[LAK on r2SCAN geometries] InGaZnO4 (amorphous, low density, 5.53 g/cm³), In atom (bonded to 6 O; 2.79 Å from the defect) at an O vacancy holding one H (charge -1; as H on metal; the missing O was bonded to 2 In, 1 Ga and 1 Zn; nearest metals Zn at 1.9 Å, Ga at 2.0 Å, In at 2.6 Å, In at 2.8 Å and Ga at 3.2 Å) (remark: such values missed their lab check, which had only other elements; a learned potential made the glass; metals trap two of the electrons, and in HSE06 such forms are almost never as stable as charge +1): quadrupole coupling C_Q of ¹¹⁵In = 212 MHz